Within TASK, InAsS<sub>3</sub> (C2/m) is found to have an electron band mass of 0.61 m_e.
SnGaCo<sub>2</sub>Fe<sub>8</sub> (I4/mmm) was studied in DFT (PBEsol) (remark: without LO-TO splitting), where its highest phonon wavenumber at q = 0 (without LO–TO splitting) equals 291 cm-1.
Within hybrid DFT (HSE06), MgHgSn2As3P (P1) (+1.5% biaxial strain in the (001) plane) is found to have an average volume per atom of 27.5 Å^3/atom.
Within r2SCAN+SOC, Au<sub>3</sub>YB<sub>2</sub> (P6/mmm) is found to have an average volume per atom of 15.4 Å^3/atom.